DFT results

At the r2SCAN+rVV10 level, a surface Ga atom (bonded to 5 O; 1.7 Å below the adsorbate-free surface's top heavy atom) beside the adsorbed product of the step TiCl4 → TiCl3* + Cl* on bare β-Ga2O3(010) (coverage 0.73 per nm²) (remark: the surface is metastable, as it has a lower form; the product may have lower forms) shows a minimum Ga–O bond length of 1.84 angstrom and a d_max(Ga–O) of 2.06 angstrom.